Simulation summary

Al₂CTe (#160) ([1-100], [0001] shear strain component = +3%) was studied in PBEsol, where its calculated E_gap equals 0.00 eV.